Relaxed structures from a DFT study of Sn on In's site next to a vacancy of In in InGaAs2 (P-4m2); In and Ga in alternate (001) planes (the real alloy is mostly random)

They can include metastable forms, forms that only their symmetry keeps from distorting, and reference structures, such as a clean host or a free molecule. Many lattices were held, and may come from another functional. Learned potentials proposed many of the starting structures, and made any amorphous part.

A supercell with the defect (108 As, 54 Ga, 52 In and 1 Sn atoms, charge -2), relaxed in r2SCAN:
215
Lattice="12.459 -12.459 0 12.459 12.459 0 0 0 17.7673" pbc="T T T"
In 8.304 -8.282 0.001
In 12.451 -4.162 -0.001
In 16.611 -4.19 0.007
In 8.275 -4.115 0
In 16.607 0.002 0.004
In 20.767 0.003 0.025
In 12.451 4.167 -0.001
In 16.611 4.194 0.01
In 8.304 8.288 -0.001
In 4.166 -3.973 0.1
In 4.167 3.978 0.093
As 4.174 -1.719 1.422
As 4.172 1.715 1.395
As 12.499 -10.409 1.594
As 16.615 -6.282 1.587
As 8.3 -6.209 1.606
As 12.464 -6.248 1.604
As 12.446 -2.077 1.605
As 16.608 -2.09 1.6
As 20.761 -2.086 1.607
As 8.266 -2.041 1.603
As 8.269 2.046 1.601
As 12.447 2.082 1.605
As 16.609 2.092 1.601
As 20.761 2.091 1.608
As 8.301 6.214 1.603
As 12.465 6.253 1.605
As 16.615 6.285 1.593
As 12.501 10.413 1.594
Ga 10.38 -6.232 2.949
Ga 2.252 -2.057 2.887
Ga 6.109 -2.074 2.885
Ga 10.343 -2.073 2.934
Ga 22.851 -2.059 2.938
Ga 2.252 2.041 2.876
Ga 6.107 2.056 2.873
Ga 10.344 2.067 2.934
Ga 22.85 2.055 2.939
Ga 10.38 6.227 2.948
Ga 14.553 -6.25 2.955
Ga 6.217 -6.218 2.963
Ga 14.527 -2.084 2.954
Ga 18.68 -2.086 2.962
Ga 14.527 2.076 2.954
Ga 18.68 2.078 2.963
Ga 6.217 6.208 2.959
Ga 14.553 6.242 2.957
As 10.397 -8.32 4.297
As 14.541 -8.341 4.277
As 10.375 -4.152 4.304
As 14.535 -4.163 4.307
As 18.688 -4.162 4.31
As 6.222 -4.14 4.3
As 2.084 -0.003 4.297
As 6.23 -0.003 4.29
As 10.372 -0.002 4.308
As 14.533 -0.003 4.31
As 18.687 -0.003 4.313
As 22.852 -0.001 4.316
As 6.219 4.126 4.289
As 10.375 4.148 4.303
As 14.535 4.155 4.308
As 18.688 4.154 4.312
As 10.397 8.317 4.296
As 14.539 8.329 4.286
In 8.316 -8.304 5.908
In 12.481 -8.315 5.902
In 12.452 -4.154 5.909
In 16.61 -4.158 5.919
In 4.151 -4.146 5.905
In 8.291 -4.144 5.907
In 0.032 0.003 5.909
In 4.165 0.002 5.895
In 8.279 0.003 5.903
In 12.446 0.002 5.911
In 16.607 0.002 5.921
In 20.768 0.002 5.918
In 4.152 4.148 5.899
In 8.287 4.147 5.901
In 12.451 4.159 5.91
In 16.61 4.162 5.921
In 8.315 8.308 5.906
In 12.477 8.318 5.905
As 12.461 -10.382 7.527
As 8.309 -6.226 7.525
As 12.46 -6.236 7.52
As 16.61 -6.238 7.526
As 4.154 -2.07 7.524
As 8.305 -2.071 7.527
As 12.459 -2.077 7.525
As 16.613 -2.078 7.53
As 20.768 -2.077 7.527
As 4.153 2.075 7.522
As 8.305 2.077 7.526
As 12.459 2.082 7.525
As 16.613 2.081 7.531
As 20.768 2.082 7.528
As 8.307 6.228 7.519
As 12.46 6.239 7.522
As 16.611 6.239 7.531
As 12.461 10.388 7.527
Ga 10.388 -10.382 8.883
Ga 6.231 -6.225 8.888
Ga 10.385 -6.233 8.883
Ga 14.535 -6.238 8.883
Ga 2.082 -2.075 8.884
Ga 6.227 -2.075 8.886
Ga 10.38 -2.08 8.881
Ga 14.533 -2.082 8.883
Ga 18.691 -2.083 8.885
Ga 2.083 2.07 8.883
Ga 6.226 2.071 8.884
Ga 10.379 2.076 8.88
Ga 14.533 2.077 8.885
Ga 18.691 2.078 8.886
Ga 6.231 6.22 8.883
Ga 10.383 6.228 8.882
Ga 14.535 6.234 8.887
Ga 10.388 10.378 8.883
As 10.389 -8.31 10.247
As 14.539 -8.311 10.243
As 10.38 -4.156 10.242
As 14.535 -4.157 10.241
As 18.694 -4.157 10.244
As 6.223 -4.149 10.249
As 2.083 -0.001 10.244
As 6.226 -0.001 10.248
As 10.382 -0.001 10.235
As 14.536 -0.002 10.239
As 18.691 -0.002 10.24
As 22.846 -0.001 10.236
As 6.223 4.148 10.246
As 10.381 4.153 10.241
As 14.535 4.154 10.243
As 18.692 4.153 10.248
As 10.389 8.306 10.246
As 14.54 8.31 10.245
In 12.455 0.003 11.85
In 20.773 0.004 11.848
In 8.313 -8.295 11.862
In 12.468 -8.313 11.863
In 12.458 -4.153 11.855
In 16.613 -4.163 11.855
In 4.148 -4.113 11.875
In 8.302 -4.131 11.861
In 0.002 0.003 11.854
In 4.153 0.004 11.876
In 8.309 0.003 11.858
In 16.612 0.004 11.852
In 4.148 4.123 11.872
In 8.301 4.139 11.859
In 12.457 4.161 11.857
In 16.612 4.172 11.858
In 8.313 8.304 11.86
In 12.468 8.321 11.863
As 12.482 -10.39 13.472
As 8.3 -6.216 13.463
As 12.465 -6.231 13.463
As 16.614 -6.238 13.458
As 4.151 -2.055 13.495
As 8.292 -2.064 13.47
As 12.459 -2.073 13.46
As 16.615 -2.076 13.458
As 20.774 -2.068 13.466
As 4.15 2.068 13.49
As 8.293 2.072 13.467
As 12.459 2.079 13.461
As 16.615 2.084 13.459
As 20.775 2.075 13.468
As 8.301 6.225 13.461
As 12.466 6.239 13.464
As 16.614 6.248 13.461
As 12.484 10.396 13.473
Ga 10.409 -10.366 14.805
Ga 14.545 -6.262 14.826
Ga 6.224 -6.184 14.835
Ga 10.382 -6.218 14.81
Ga 10.37 -2.063 14.808
Ga 14.534 -2.083 14.814
Ga 18.691 -2.088 14.815
Ga 10.37 2.059 14.808
Ga 14.534 2.081 14.815
Ga 18.691 2.086 14.817
Ga 6.225 6.186 14.83
Ga 10.382 6.215 14.808
Ga 14.545 6.263 14.83
Ga 10.409 10.363 14.803
Ga 2.082 -1.969 14.893
Ga 6.231 -1.943 14.891
Ga 6.231 1.947 14.886
Ga 2.082 1.972 14.889
As 10.387 -8.298 16.166
As 14.583 -8.337 16.168
As 14.536 -4.165 16.162
As 18.686 -4.169 16.16
As 6.198 -4.107 16.168
As 10.371 -4.146 16.166
As 10.319 -0.001 16.18
As 14.521 -0.001 16.168
As 18.699 -0.001 16.164
As 22.87 -0.002 16.186
As 6.199 4.112 16.162
As 10.371 4.144 16.165
As 14.536 4.165 16.164
As 18.686 4.169 16.162
As 10.387 8.296 16.165
As 14.584 8.341 16.172
As 5.879 0.008 16.336
As 2.387 0.006 16.388
In 12.494 -8.317 17.74
Sn 0.128 0.002 17.698
In 8.119 0.002 17.684
In 12.494 8.321 17.74
In 12.415 0.002 17.759
In 8.274 4.12 17.764
